{"compound": "W3MoS3Se5", "space_group": "P3m1, No. 156", "system": "at 1.5 GPa", "method": "r²SCAN+D3(BJ)", "volumetric change [%]": -2.932}
{"compound": "GaP", "space_group": "P42/mnm, No. 136", "experiment": "GaP (phase not stated): band gap 2.25 eV (298 K, from conductivity slope or optical absorption edge, not stated which)", "method": "HSE06", "calculated band gap [eV]": 1.88}
{"compound": "Rb2PdAsP", "space_group": "P21/m, No. 11", "system": "+2.4% biaxial (001) strain at constant perpendicular cell length", "method": "r2SCAN", "remark": "without LO-TO splitting", "highest Γ-point phonon frequency [cm⁻¹]": 402}
{"compound": "Na3AuI2", "space_group": "I4/mmm, No. 139", "method": "HISS+SOC", "remark": "without LO-TO splitting", "highest Γ-point phonon frequency [cm⁻¹]": 148}
{"compound": "ZrW2O8", "space_group": "P-3m1, No. 164", "method": "vdW-DF-C09", "remark": "doubtful: it includes the strain energy of another functional's geometry", "heat of formation [eV atom⁻¹]": -2.61}
{"compound": "CuCdZnO3", "space_group": "P-3m1, No. 164", "method": "vdW-DF2", "volume [Å3/atom]": 11.9}
{"compound": "Ba4Sr6PdPt", "space_group": "C2/m, No. 12", "method": "SOGGA", "remark": "doubtful: it includes the strain energy of another functional's geometry", "energy relative to the composition-weighted average of Ba2Sr3Pd and Ba2Sr3Pt in their Immm forms [meV per atom]": -1.128}
{"compound": "Pt5Cd", "space_group": "P4/mmm, No. 123", "method": "MACE-MPA-0 (machine-learned potential)", "polycrystalline shear modulus in the Voigt-Reuss-Hill approximation [GPa]": 56.06, "polycrystalline Young's modulus (Hill) [GPa]": 154.4, "elastic stiffness constant C11 [GPa]": 291.4, "elastic stiffness constant C12 [GPa]": 143.1, "elastic stiffness constant C13 [GPa]": 188.1, "elastic stiffness constant C33 [GPa]": 256.3}